Computed values

DFT (r2SCAN) run on Ti5Pd6Cu (space group Immm) finished: net spin moment = 0.0 μB/atom
r²SCAN+rVV10 run on Rb3LaAc2S6 (space group C2/m) finished: 4p-projected electron count per Rb site in the occupied bands = 6.0, occupied Rb 4p band centre relative to the VBM = -9.66 eV, 5d-projected electron count per La site in the occupied bands = 1.7, 4f-projected electron count per La site in the occupied bands = 0.2, occupied La 4f band centre relative to the VBM = -0.43 eV, 6d-projected electron count per Ac site in the occupied bands = 1.8